| Compound | Method | Remark | Forward reaction barrier relative to the local minimum directly before the TS [eV] | Reverse Ea from the product-side minimum next to the TS [eV] |
|---|---|---|---|---|
| dissociation step *CCHCHCHC → *CHCHC + *CHC on the (101̄1) facet of Ru | non-spin-polarized r²SCAN+rVV10//rev-vdW-DF2 | the same calculation in rev-vdW-DF2 missed its lab check; these minima needn't be the lowest | 1.102 | 0.481 |
| the reaction CH3Cl* → CH3* + Cl* on Mo(321) | non-spin-polarized r²SCAN+rVV10//rev-vdW-DF2 | the same calculation in rev-vdW-DF2 missed its lab check; these minima needn't be the lowest | 0.226 | 2.923 |
| cleavage of CHCHCCC adsorbed on NiSi(111) into CHCHC and C2 surface species | non-spin-polarized r²SCAN+rVV10//rev-vdW-DF2 | the same calculation in rev-vdW-DF2 missed its lab check; these minima needn't be the lowest | 0.844 | 1.300 |
| CH₃CHNCH₃* → CH₃CNCH₃* + H* reaction on RuAl(100) | non-spin-polarized r²SCAN+rVV10//rev-vdW-DF2 | the same calculation in rev-vdW-DF2 missed its lab check; these minima needn't be the lowest | 0.457 | 0.457 |